Q: What does rev-vdW-DF2 give for Li2Mn3F8 [R-3m]?
A: The atomic volume is 13.2 Å^3/atom.

Q: What does GGA-PBEsol give for the manganese iron nickel boride Mn4FeNiB4 [C2/m]?
A: The ⟨d⟩ from the Mn site to its 15 NNs is 2.456 angstrom.